Calculated properties

non-crystalline InGaZnO₄ formed by cooling at 3 kelvin per picosecond, Zn atom (bonded to 5 O; 3.01 Å from the defect) at interstitial H (charge -1; as H on metal; nearest metals Zn at 1.8 Å, In at 2.0 Å, In at 2.4 Å, Ga at 2.7 Å and Ga at 2.7 Å) / LAK on r2SCAN geometries (remark: such values missed their lab check; a learned potential made the glass; usually not the lowest form at this charge) / ⁶⁷Zn NMR quadrupolar coupling parameter C_Q -13.9 MHz